Task: estimate the r²SCAN result for Ti3AlN [Cmcm].
Answer: D(E_F) 0.55 per eV per atom